compound; symmetry; case; theory; remark; result
SrPtSb; P-6m2; -; GGA-PBE; -; "DOS within ~0.2 eV of EF 0.507 states/eV per atom; average vF 5.980 10⁵ m/s"
Ta2VC3; I4/mmm; -; revTPSS; -; DOS within ~0.2 eV of EF 0.391 states/eV per atom
Cs₂Co₃N₂S; P6/mmm; -; DFT-LDA; -; "DOS within ~0.2 eV of EF 1.592 states/eV per atom; electron spin polarization in an energy window around EF -57.13 %; largest atomic spin magnetic moment 0.753 μB"
PtPdNi₂Si₄; Pm; (100) biaxial strain, ε = +1%; SCAN; -; DOS within ~0.2 eV of EF 0.268 states/eV per atom
GaAlS₃; Imma; -; optB88-vdW; -; DOS within ~0.2 eV of EF 0.119 states/eV per atom
tetragonal WSi₂; I4/mmm; -; SCAN; -; DOS within ~0.2 eV of EF 0.070 states/eV per atom
Os; P6₃/mmc; -; SCAN; doubtful; DOS within ~0.2 eV of EF 0.530 states/eV per atom
CdMn₃Te₄; P3̄m1; uniaxial [112̄0] strain of +3%; r²SCAN; not the ground state; "DOS within ~0.2 eV of EF 0.422 states/eV per atom; electron spin polarization in an energy window around EF 18.18 %; largest atomic spin magnetic moment 4.341 μB"